Calculated properties

[MS-PBEl] ScSe (scandium monoselenide) (space group P6_3mc): formation energy per atom = -1.19 eV/atom
[GGA-PBEsol] Mg2ZnIn (space group Cmmm), on the lattice of Mg2AuIn: density of states within about 0.2 eV of the Fermi energy = 0.397 states/eV per atom, direction-averaged ωp = 9.174 eV, directionally averaged resistivity–mean free path product = 8.069 10⁻¹⁶ Ω m²
[r²SCAN] Ti2PtAl3 intermetallic (space group P3m1) (remark: without LO-TO splitting): ω_max(Γ) = 363 cm^-1
[r2SCAN+rVV10] Ge2Sn2S3Te (space group Amm2): atomic volume = 24.1 Å^3/atom